Task: estimate the r²SCAN result for Sm2Ir3Ge5 [Ibam].
Answer: interband contribution to ε_2 at 3 eV 14 and interband contribution to ε_2 at 5 eV 11

Q: What does r²SCAN give for Y₂OsB₆ [Pbam]?
A: The interband contribution to ε_2 at 3 eV is 15 and the interband contribution to ε_2 at 5 eV is 11.

Task: estimate the r²SCAN result for CsPtSn₂ [Cmcm].
Answer: interband contribution to ε_2 at 0.5 eV 26, interband contribution to ε_2 at 0.75 eV 15, interband contribution to ε_2 at 1 eV 16, interband contribution to ε_2 at 1.25 eV 16, interband contribution to ε_2 at 1.5 eV 14 and interband contribution to ε_2 at 2 eV 14

Q: What does r²SCAN give for LaCuAl [Pnma]?
A: The interband contribution to ε_2 at 0.5 eV is 70, the interband contribution to ε_2 at 0.75 eV is 40, the interband contribution to ε_2 at 1 eV is 30, the interband contribution to ε_2 at 1.25 eV is 26, the interband contribution to ε_2 at 1.5 eV is 25 and the interband contribution to ε_2 at 2 eV is 23.

Q: What does r²SCAN give for RhPt₃Ge₂ [Pmc2₁]?
A: The interband contribution to ε_2 at 3 eV is 16 and the interband contribution to ε_2 at 5 eV is 8.6.

Q: What does r²SCAN give for PdAs₄ [P2₁/c]?
A: The interband contribution to ε_2 at 3 eV is 17 and the interband contribution to ε_2 at 5 eV is 12.

Task: estimate the r²SCAN result for Sr₃Al₃Si₂ [Cmcm].
Answer: interband contribution to ε_2 at 3 eV 13 and interband contribution to ε_2 at 5 eV 5.8

Q: What does r²SCAN give for YbAuSn [Imm2]?
A: The interband contribution to ε_2 at 3 eV is 12 and the interband contribution to ε_2 at 5 eV is 7.6.

Task: estimate the r²SCAN result for CoAl₂ [P6̄2m].
Answer: interband contribution to ε_2 at 0.5 eV 74, interband contribution to ε_2 at 0.75 eV 39, interband contribution to ε_2 at 1 eV 23, interband contribution to ε_2 at 1.25 eV 19, interband contribution to ε_2 at 1.5 eV 16 and interband contribution to ε_2 at 2 eV 15

Q: What does r²SCAN give for Ba₃CrN₃ [P6₃/m]?
A: The interband contribution to ε_2 at 0.5 eV is 0.23, the interband contribution to ε_2 at 0.75 eV is 4.3, the interband contribution to ε_2 at 1 eV is 5.6, the interband contribution to ε_2 at 1.25 eV is 4.3, the interband contribution to ε_2 at 1.5 eV is 3.0 and the interband contribution to ε_2 at 2 eV is 3.2.

Q: What does r²SCAN give for SrAg₄In₈ [I4/mmm]?
A: The interband contribution to ε_2 at 3 eV is 9.1 and the interband contribution to ε_2 at 5 eV is 2.3.

Q: What does r²SCAN give for BaCu₅AuP₂ [P4/mmm]?
A: The interband contribution to ε_2 at 0.5 eV is 9.9, the interband contribution to ε_2 at 0.75 eV is 8.8, the interband contribution to ε_2 at 1 eV is 17, the interband contribution to ε_2 at 1.25 eV is 20, the interband contribution to ε_2 at 1.5 eV is 16 and the interband contribution to ε_2 at 2 eV is 15.

Task: estimate the r²SCAN result for YFeNi4 [P-6m2].
Answer: interband contribution to ε_2 at 3 eV 13 and interband contribution to ε_2 at 5 eV 5.6

Task: estimate the r²SCAN+rVV10 result for InBi [P6₃mc].
Answer: interband contribution to ε_2 at 3 eV 15 and interband contribution to ε_2 at 5 eV 8.0

Task: estimate the r²SCAN result for ZrRhIrPt [Pmmm].
Answer: interband contribution to ε_2 at 0.5 eV 10, interband contribution to ε_2 at 0.75 eV 31, interband contribution to ε_2 at 1 eV 40, interband contribution to ε_2 at 1.25 eV 31, interband contribution to ε_2 at 1.5 eV 28 and interband contribution to ε_2 at 2 eV 18

Task: estimate the r²SCAN result for TaNiB₂ [Pnma].
Answer: interband contribution to ε_2 at 0.5 eV 58, interband contribution to ε_2 at 0.75 eV 58, interband contribution to ε_2 at 1 eV 37, interband contribution to ε_2 at 1.25 eV 31, interband contribution to ε_2 at 1.5 eV 24 and interband contribution to ε_2 at 2 eV 21

Q: What does r²SCAN give for Pd2CuGa6 [P-3m1]?
A: The interband contribution to ε_2 at 0.5 eV is 124, the interband contribution to ε_2 at 0.75 eV is 53, the interband contribution to ε_2 at 1 eV is 34, the interband contribution to ε_2 at 1.25 eV is 22, the interband contribution to ε_2 at 1.5 eV is 15 and the interband contribution to ε_2 at 2 eV is 13.

Q: What does r²SCAN give for Sc₂RhCuGa₄ [Amm2]?
A: The interband contribution to ε_2 at 3 eV is 15 and the interband contribution to ε_2 at 5 eV is 9.5.

Task: estimate the r²SCAN result for Ca₂Ag₂Zn [P4/mbm].
Answer: interband contribution to ε_2 at 0.5 eV 43, interband contribution to ε_2 at 0.75 eV 46, interband contribution to ε_2 at 1 eV 38, interband contribution to ε_2 at 1.25 eV 21, interband contribution to ε_2 at 1.5 eV 14 and interband contribution to ε_2 at 2 eV 6.9

Task: estimate the r²SCAN result for Fe₂Ni₂Ir [C2/m].
Answer: interband contribution to ε_2 at 3 eV 19 and interband contribution to ε_2 at 5 eV 6.2

Q: What does r²SCAN give for ErRh₂Ge₂ [I4/mmm]?
A: The interband contribution to ε_2 at 3 eV is 9.5 and the interband contribution to ε_2 at 5 eV is 7.9.

Q: What does r²SCAN give for Hf₂CrIr [Fm3̄m]?
A: The interband contribution to ε_2 at 0.5 eV is 41, the interband contribution to ε_2 at 0.75 eV is 33, the interband contribution to ε_2 at 1 eV is 27, the interband contribution to ε_2 at 1.25 eV is 24, the interband contribution to ε_2 at 1.5 eV is 22 and the interband contribution to ε_2 at 2 eV is 22.

Q: What does r²SCAN+rVV10 give for Ba₂SrAg₃Bi₄ [P4̄m2]?
A: The interband contribution to ε_2 at 0.5 eV is 15, the interband contribution to ε_2 at 0.75 eV is 9.4, the interband contribution to ε_2 at 1 eV is 7.6, the interband contribution to ε_2 at 1.25 eV is 5.9, the interband contribution to ε_2 at 1.5 eV is 7.7 and the interband contribution to ε_2 at 2 eV is 14.

Q: What does r²SCAN give for Ni2ZnB [C2/m]?
A: The interband contribution to ε_2 at 0.5 eV is 72, the interband contribution to ε_2 at 0.75 eV is 39, the interband contribution to ε_2 at 1 eV is 29, the interband contribution to ε_2 at 1.25 eV is 24, the interband contribution to ε_2 at 1.5 eV is 17 and the interband contribution to ε_2 at 2 eV is 15.